Calculated properties

harmonic transition-state theory on rev-vdW-DF2 gives SiFN(CH$_3$)$_2$* dissociation to N(CH$_3$)$_2$* + SiF* on Si-terminated TiSi$_2$ (C54) (111) (remark: this method missed its lab check on barriers) a log10 of the forward rate constant in s⁻¹ (200 °C) of 7.3, a log10 of the forward rate constant in s⁻¹ (300 °C) of 8.2 and a log10 of the forward rate constant in s⁻¹ (400 °C) of 8.9.

HSE06 on r2SCAN+rVV10 geometries predicts that an isolated Al$_2$O$_3$(001) slab of 3 cation layers built from the θ phase (C2/m) (indexed with a = 11.8 Å, b = 2.9 Å, c = 5.6 Å, no adsorbates) (remark: not checked against measurements; the k-mesh can miss a band edge) has an electron affinity (from the bulk band edge, face with the higher vacuum level) of 2.55 eV and an electron affinity (from the bulk band edge, face with the lower vacuum level) of 1.89 eV.

r2SCAN+rVV10 gives HF on clean amorphous InGaZnO$_4$ (coverage 0.86 per nm², reacted: split into F (on In and Zn) and H (on O), 1 F-H bond opened) (remark: not checked against measurements; one small patch, and a learned potential made the glass; other products may be lower) a reactive adsorption energy from the gas (negative if exothermic) of -1.96 eV.

RPBE//r2SCAN+rVV10 gives the reaction C2H5* + H* → C2H6(g) (recombinative desorption) at an adatom and the nearest rest atom (N-C2H5 and Ga-H) on otherwise H-terminated GaN(0001)-(2×2) with N adatoms (in-plane supercell area 1.05 nm²) (remark: not checked against measurements; the reference surface relaxed to a lower form) a reaction energy (to the separated products) of 1.43 eV, a reaction energy (to the adsorbed products, before desorption) of 1.66 eV and a desorption energy of the gaseous product of -0.24 eV.

PBEsol on HSE06 geometries gives the mean line of the regular Zn atoms inside the amorphous InGaZn4O7 in a stack of amorphous InGaZn$_4$O$_7$ with an amorphous Al$_2$O$_3$ overlayer (remark: one small model of the interface) a standard deviation over atoms of the initial-state Zn 2p shift of 0.23 eV.

r2SCAN+rVV10//rev-vdW-DF2 gives BH$_3$_ads on cobalt (0001) (remark: the same calculation in rev-vdW-DF2 missed its lab check on binding energies) a harmonic free energy of adsorption at 10 Pa (200 °C) of -1.26 eV, a harmonic free energy of adsorption at 10 Pa (300 °C) of -1.02 eV and a harmonic free energy of adsorption at 10 Pa (400 °C) of -0.77 eV.

r²SCAN predicts that an isolated Ga atom dissolved in borosilicate glass (B/Si = 4/15) (q = +1, cell-to-cell mean) (remark: the glass is a bond-switching model) has a Bader charge of Ga (at the transition state of migration) of 0.86 e, a net spin moment (at the transition state of migration) of 0 μB, a distance from Ga to its nearest atom (at the transition state of migration) of 2.31 Å and a strain energy of the glass (at the transition state of migration) of 0.48 eV.

scalar-relativistic LDA predicts that a pair of neutral Cr and Se atoms in vacuum (most stable electronic state found, E = 0 for the dissociated atoms) (remark: not checked against measurements) has an interaction energy (2 Å apart) of -3.616 eV.